Simulation summary

compound & space group & functional & mean atomic volume [Å³/atom] \\
\hline
La$_2$Pd$_2$I & No. 12 & r2SCAN & 30 \\